* Sb3Sc2TeY2 in Cmmm, No. 65: r2SCAN meta-GGA ρ 5.660 g/cm3, average nearest-neighbor distance 3.002 Å, lattice parameter a 8.594 Å, b 12.10 Å, unit-cell edge length c 4.292 Å, mean bond length at the Sc site for 6-fold coordination 3.034 Å